When RhGaS [Pmn21] (-1% uniaxial strain along [010]) is calculated with rMS-RPBEl, the atomic volume is 16.1 A^3/atom.
When Cd₃BeMg₂Te₆ [P3m1, no. 156] is calculated with MN15, the calculated lowest direct bandgap is 2.895 eV.
We ran SevenNet-l3i5 (machine-learned potential) on Pd5Mn [Cmmm] and found that its frequency of the lowest Γ-point optical mode (negative values denote imaginary frequencies) is 118.9 cm^-1.
We ran r2SCAN+D3(BJ)-ATM on Hf2ZrSnSe8 [P3m1] and found that its atomic volume is 25.8 A^3/atom.
When Sc₄S [R-3m, no. 166] is calculated with hybrid DFT (HSE06), the atomic volume is 22.8 A^3/atom.
We ran MS0 on GaRhRuTa [F-43m, no. 216] and found that its atomic volume is 14.6 A^3/atom.
When CdK₂RbCsAs₂ [R3m, no. 160] is calculated with hybrid DFT (HSE06), the heat of formation is -0.46 eV atom⁻¹.
We ran DD-PBE0 on AlIn₂Ga₂N₅ [R-3m, no. 166] (using the Sc₂In₂AlN₅ cell parameters) and found that its calculated lowest direct bandgap is 1.698 eV.
We ran r2SCAN+D3(BJ) on SnTiSe₄ [P-3m1, no. 164] and found that its heat of formation is -0.84 eV atom⁻¹.
We ran PET-MAD-S 1.6 (machine-learned potential) on AlGa₄InN₆ [P3m1, no. 156] and found that its heat of formation is -0.69 eV atom⁻¹.
When TlCu₂Mg₃ [P4/mmm, no. 123] is calculated with DFT (r2SCAN) (remark: doubtful: the k-mesh, or the interpolation on it, may be too coarse; without LO-TO splitting), the ω_max(Γ) is 270 cm^-1.
We ran DFT-LDA on AlIr₂Nb [Fm-3m, no. 225] and found that its electronic density of states near the Fermi level (within about 0.2 eV) is 1.420 states/eV per atom and its average Fermi velocity is 2.331 10⁵ m/s.
When Ti₂SiC [P4/mmm, no. 123] ([100] axis strained uniaxially by +1%) is calculated with DFT (r2SCAN), the unit-cell edge length c is 4.760 Å, the theoretical density is 4.223 g cm⁻³, the mean nearest-neighbour distance is 2.369 Å, the minimum first-shell distance around C is 2.369 Å, the maximum first-shell C–neighbour separation r_max is 2.380 Å and the strain averaged over the two transverse directions is -0.254 %.
When CrV₃ [P4/mmm, no. 123] is calculated with PET-OMat-S (machine-learned potential), the atomic volume is 12.9 A^3/atom.
We ran r2SCAN+D3(BJ) on PtVSSe₃ [Pm, no. 6] and found that its atomic volume is 20.2 A^3/atom.
When Al₂RhNi [Fm-3m, no. 225] is calculated with PET-OMat-S (machine-learned potential), the polycrystalline shear modulus in the Voigt-Reuss-Hill approximation is 38.49 GPa, the Hill Young's modulus EH is 107.4 GPa, the C11 is 177.8 GPa, the C12 is 167.0 GPa, the C44 is 103.7 GPa and the Poisson's ratio from the Hill-averaged bulk and shear moduli is 0.395.
We ran rVV10 on ordered VSe₁.₅Te₀.₅ [P-6m2, no. 187] and found that its atomic volume is 22.3 A^3/atom.
We ran MACE-MPA-0+D3(BJ) (machine-learned potential) on Ga₄In₃P₆As [R3m, no. 160] (biaxially strained by -3% in the (0001) plane) and found that its strain-induced change in total energy is 20.06 meV per atom and its average in-plane normal stress (+ tensile, − compressive) is -4.812 GPa.
When Al₃CoPt₂ [P4/mmm, no. 123] ([110] axis strained uniaxially by -0.75%) is calculated with r2SCAN+SOC, the atomic volume is 13.3 A^3/atom.
We ran PET-MAD-S 1.6 (machine-learned potential) on TaLaBa₂O₆ [I4/m, no. 87] (remark: without LO-TO splitting) and found that its ω_max(Γ) is 772 cm^-1.
We ran DFT (PBEsol) on BiEu₂Sb₂ [Immm, no. 71] (remark: doubtful) and found that its electronic density of states near the Fermi level (within about 0.2 eV) is 1.818 states/eV per atom.
When NbVMo2 [P4/mmm] is calculated with PET-OMAD-S (machine-learned potential) (remark: without LO-TO splitting), the ω_max(Γ) is 279 cm^-1.
When IrRuMnNb [F-43m, no. 216] (biaxially strained by +0.5% in the (111) plane) is calculated with hybrid DFT (HSE06), the magnetization M is 1.24 μB/atom.
When CaF2-type nickel disilicide is calculated with optB88-vdW, the frequency of the lowest Γ-point optical mode (negative values denote imaginary frequencies) is 283.9 cm^-1.